Simulation summary

According to DFT-PBEsol, Hf2Ti2Al3 in P6/mmm (+3% uniaxial strain along [1-100]) has a N(E) within ~0.2 eV of EF of 0.519 states/eV per atom, a strain energy per atom of 9.851 meV per atom and a stress along the uniaxial loading direction (positive for tension) of 6.085 GPa.